First-principles data

compound, symmetry, case, method, density of states within about 0.4 eV of the Fermi energy [states/eV per atom]
Ag9In2Bi, P4/mmm, "V(Ag)^{×} defect (site 1 of 4), 24-atom supercell", HSE12s, 0.287